DFT-HSE06 run on indium(III) bromide, 2D sheet finished: electron band mass = 0.61 m_e
revTPSS run on Mg6Te5Se [C2/m, monoclinic], +2.4% shear, axes [001] and [010] (remark: doubtful) finished: electron band mass = 0.23 m_e
DFT-HSE06 run on Na2CN2 [C2/m], +2% biaxial strain in the (001) plane finished: electron band mass = 0.69 m_e
TASK run on silver dicyanamide [Cmcm, orthorhombic], under uniaxial strain of +1% in the [001] direction finished: electron band mass = 0.47 m_e
DFT (LDA) run on CsGeO6Cl [P312, trigonal], under uniaxial strain of +1.6% in the [11-20] direction finished: electron band mass = 0.66 m_e
BEEF-vdW run on AgHgPS4 [I-4, tetragonal] finished: electron band mass = 0.26 m_e
DFT-PBEsol run on Ba2GaTaO6 [Fm-3m] (remark: doubtful) finished: electron band mass = 1.14 m_e
r2SCAN+D3(BJ) run on C10H6S2 [P-1] finished: electron band mass = 1.47 m_e
r2SCAN+D4 run on Al6TeSe2S3 [P3m1, trigonal] finished: electron band mass = 0.56 m_e
r2SCAN+D3(BJ) run on ordered Hf0.8Zr0.2S2 [C2/m, monoclinic], +4.5% shear, axes [010] and [001] (remark: doubtful) finished: electron band mass = 0.58 m_e
TASK run on SrB2PtO6 [R-3, rhombohedral], (0001) in-plane biaxial strain of -3.6%, no out-of-plane cell relaxation finished: electron band mass = 2.14 m_e
DFT-HSE06 run on BaPbHf2O6 [Fm-3m, cubic] finished: electron band mass = 0.37 m_e
DFT-PBEsol run on RaAs2O6 [P-31m, trigonal] finished: electron band mass = 0.40 m_e
DFT-HSE06 run on LaHfBiO6 [P312, trigonal] finished: electron band mass = 0.58 m_e
DFT-r2SCAN run on Cs2InCl5 [P4/mmm, tetragonal], under uniaxial strain of -0.5% in the [100] direction finished: electron band mass = 0.65 m_e
DFT-PBEsol run on Ag3P11 [Cm, monoclinic] finished: electron band mass = 0.46 m_e
DFT (LDA) run on silicon tetrachloride [C2/c, monoclinic] finished: electron band mass = 1.89 m_e
N12-SX run on BN [Fmm2], +4.5% shear strain between [100] and [010] finished: electron band mass = 0.46 m_e
DFT-PBEsol run on Rb2GeBr2I2 [I4/mmm, tetragonal] finished: electron band mass = 0.17 m_e
MS0 run on Mg3SSe2 [Immm, orthorhombic] (remark: doubtful) finished: electron band mass = 0.31 m_e
DFT-PBEsol run on KRbCd2Ir2Cl12 [C2, monoclinic], +2% uniaxial deformation along [100], cell otherwise fixed (remark: doubtful) finished: electron band mass = 4.80 m_e
r2SCAN+rVV10+SOC run on C16H11BrO [P1, triclinic] (remark: doubtful) finished: electron band mass = 5.05 m_e
optPBE-vdW run on C10H11NTe [P-1], at 2 GPa finished: electron band mass = 1.77 m_e
DFT-HSE06 run on GaBN2 [P3m1, trigonal] finished: electron band mass = 0.39 m_e
DFT-r2SCAN run on BaScLiTe3 [P2_1/m, monoclinic] finished: electron band mass = 0.53 m_e
DFT (LDA) run on strontium orthovanadate [R-3m, rhombohedral], (0001) in-plane biaxial strain of +3%, no out-of-plane cell relaxation finished: electron band mass = 1.80 m_e
DFT-HSE06 run on parawollastonite-type cadmium metasilicate, +2% uniaxial deformation along [010], cell otherwise fixed finished: electron band mass = 0.39 m_e
r2SCAN+D4 run on face-centered cubic argon finished: electron band mass = 0.57 m_e; vs experiment: electron mass 0.45 m_e (solid, from Wannier series of CH3I impurity, impurity exciton spectra)
LDA (VWN) run on molybdenum ditelluride [P-6m2, hexagonal], pressurized to 2 GPa finished: electron band mass = 0.49 m_e
LDA (VWN) run on Sn3Cl4Br2 [P-3m1, trigonal] finished: electron band mass = 0.60 m_e
DFT-r2SCAN run on Zn2GeTe4 [I-42m] finished: electron band mass = 0.47 m_e
r2SCAN+D3(BJ) run on In7GaSe4S4 [P3m1], -3% biaxial strain in the (0001) plane finished: electron band mass = 0.20 m_e